formula; space group; case; functional; remark; result
Al2Ga4N5P; P3m1; neutral Ga monovacancy (V_Ga) (site 3 of 4), 36 atoms per supercell, pure elements as reference; PET-OMat-S (machine-learned potential); -; defect formation enthalpy ΔHf -0.5 eV
In3GaBi4; I-42m; (001) surface, 4.9 Å film; optB88-vdW; doubtful: it includes the strain energy of another functional's geometry; specific surface energy 0.3 J/m2